Calculated properties

crystal  system  method  remark  result
the reaction SiF2CH3* → SiFCH3* + F* on W(110)  -  RPBE//rev-vdW-DF2  not checked against measurements  reaction energy (each species adsorbed separately) 0.21 eV
gaseous Re(OH)  name: hydroxorhenium  PBE0-D3(BJ)//ωB97X-D3(BJ)  not checked against measurements  vertical ionization energy 7.63 eV; adiabatic ionization energy 7.57 eV; vertical electron affinity 0.58 eV; adiabatic electron affinity 0.72 eV; anion vertical detachment energy 1.10 eV
Al(CH3)3Cl adsorbate on Al3Ti(110), Al-terminated  -  rev-vdW-DF2  -  net Bader charge on the adsorbate -0.86 e; work function change on adsorption (one adsorbate per 1.4 nm²) -0.05 eV; highest harmonic wavenumber of the adsorbate 3091 cm-1
nickel grain-boundary diffusion along the CSL Σ5 (210)[001] symmetric tilt boundary in face-centred cubic copper  -  r²SCAN  this method missed its lab check; may depend on the cell's width  migration barrier of the pair of substitutional Ni and a vacancy on Cu sites (along [001]) 0.49 eV